DFT results

According to r²SCAN, asymmetric CSL boundary of fcc Rh with an C interstitial, Σ75, 52.2°, (3 -4 0)/(2 -11 10) (position 45 in the MLIP stability order of 141 sites (most stable = 1), coverage of 0.92 solute atoms per nm²) has a nearest-neighbor C-Rh distance (shortest) of 1.97 angstrom, a net atomic charge of the C solute from Bader analysis of -0.58 e and a volume of the C solute's Voronoi cell of 8.2 Å^3.